First-principles data

1. monoclinic PbGe3TeSe3 in Cm, monoclinic: PBEsol0 (remark: doubtful: it includes the strain energy of another functional's geometry) mixing enthalpy with respect to R3m Ge4TeSe3 and R3m Pb4TeSe3 6.275 meV/atom